| Compound | Symmetry | System | Theory | Remark | Result |
|---|---|---|---|---|---|
| diamond cubic silicon | - | As-In pair (AsSi–InSi), charge 0, atom: Si with 3 Si at 2.34 to 2.37 Å and 1 As at 2.39 Å, 2.4 Å from the defect | HSE06 ΔSCF on r2SCAN geometries | such values missed their lab check; one k-point can split like atoms by about 0.3 eV; the frozen core may make Si's shifts 10 to 20% too large | core-level Si 2p binding-energy shift (relative to the perfect crystal) 0.47 eV |
| HfO2/SiO2 on Si(001) (model 2) | - | Si atom (bonded to 1 O at 1.72 Å and 2 Si at 2.40 Å; 0.0 Å from the defect's centre; 0.2 Å into the Si from the Si/SiO2 interface at the channel's upper face) at a Si dangling bond (backed by two Si and one O) (charge -1; 0.2 Å into the Si from the Si/SiO2 interface at the channel's upper face) in a stack | r2SCAN ΔSCF on HSE06 geometries | atoms' shifts narrowly missed their lab check; one small model of the interface; the frozen core made Si's shifts 12% too large in test molecules | core-level Si 2p binding-energy shift (relative to the same atom without the defect) -1.66 eV |
| SiO2 on Si(001) (model 3) | - | Si atom (bonded to 3 Si at 2.35 to 2.50 Å; 2.1 Å from the defect's centre; 3.7 Å into the Si from the interface) at a Si vacancy (charge 0; 4.8 Å into the Si from the interface) in a stack | r2SCAN ΔSCF on HSE06 geometries | atoms' shifts narrowly missed their lab check; one small model of the interface; the frozen core made Si's shifts 12% too large in test molecules | core-level Si 2p binding-energy shift (relative to the mean line inside the Si without the defect) 0.15 eV |
| quartz (silica) | P3₂21, no. 154 | Sn-vacancy pair (SnSi–VO), charge 0, atom: Si with 3 O at 1.60 to 1.61 Å and 1 Sn at 2.59 Å, 1.6 Å from the defect | r2SCAN ΔSCF | such values missed their lab check; the frozen core may make Si's shifts 10 to 20% too large | core-level Si 2p binding-energy shift (relative to the perfect crystal) -0.10 eV; initial-state part of the Si 2p shift (relative to the perfect crystal) 0.58 eV; final-state (screening) part of the Si 2p shift (relative to the perfect crystal) -0.68 eV |